Simulation summary

Ti4IrNi3 (R-3m), under biaxial strain of +0.8% in the (0001) plane by HSE03 → calculated band-gap energy 0.00 eV